Simulation summary

1. Nb: r2SCAN, with independent particles film's extinction coefficient k at 365 nm 3.01, film's refractive index n at 365 nm 2.61
2. SrOsO3 (strontium osmium oxide) (Pnma, orthorhombic): r2SCAN, with independent particles film's extinction coefficient k at 365 nm 0.48, film's refractive index n at 365 nm 2.31
3. CdCu2PbTe2S2 (C2, monoclinic): r2SCAN+rVV10, with independent particles film's extinction coefficient k at 365 nm 1.12, film's refractive index n at 365 nm 2.95
4. Sr4CaSi3 (I4/mcm): r2SCAN, with independent particles film's extinction coefficient k at 365 nm 2.27, film's refractive index n at 365 nm 1.91
5. BeCdSn2As4 (beryllium cadmium tin arsenide) (I-4, tetragonal): r2SCAN+rVV10 with the gap of HSE06, with independent particles film's extinction coefficient k at 365 nm 1.53, film's refractive index n at 365 nm 3.71
6. CdI2-type CoI2: r2SCAN+rVV10 with the gap of HSE06, with independent particles film's extinction coefficient k at 365 nm 0.38, film's refractive index n at 365 nm 2.59
7. Bi2HgO4 (bismuth mercury oxide) (C2/m, monoclinic): r2SCAN with the gap of HSE06, with independent particles film's extinction coefficient k at 365 nm 0.02, film's refractive index n at 365 nm 2.82
8. Ni-Pt compound Ni7Pt (Fm-3m, cubic): r2SCAN, with independent particles film's extinction coefficient k at 365 nm 3.00, film's refractive index n at 365 nm 1.34
9. orthorhombic PdSe2 (Pbca, orthorhombic): r2SCAN+rVV10, with independent particles film's extinction coefficient k at 365 nm 2.11, film's refractive index n at 365 nm 2.61
10. TiGd4O4Se4 (C2/m, monoclinic): r2SCAN with the gap of HSE06, with independent particles film's extinction coefficient k at 365 nm 0.41, film's refractive index n at 365 nm 3.11
11. Pd-Ag compound PdAg3 (I4/mmm, tetragonal): r2SCAN, with independent particles film's extinction coefficient k at 365 nm 2.24, film's refractive index n at 365 nm 1.55
12. Fe-Ir compound Fe5Ir3 (Cmmm, orthorhombic): r2SCAN, with independent particles film's extinction coefficient k at 365 nm 3.31, film's refractive index n at 365 nm 3.13
13. Sc6Al2O (scandium aluminum oxide) (Fm-3m, cubic): r2SCAN, with independent particles film's extinction coefficient k at 365 nm 1.83, film's refractive index n at 365 nm 1.86
14. Sc5SbSe4 (R-3m, rhombohedral): r2SCAN, with independent particles film's extinction coefficient k at 365 nm 1.06, film's refractive index n at 365 nm 2.22
15. MnTi2S6 (P-3m1): r2SCAN with the gap of HSE06, with independent particles film's extinction coefficient k at 365 nm 1.34, film's refractive index n at 365 nm 2.43
16. BiScO3 (C2/c): r2SCAN with the gap of HSE06, with independent particles film's extinction coefficient k at 365 nm 0.00, film's refractive index n at 365 nm 2.51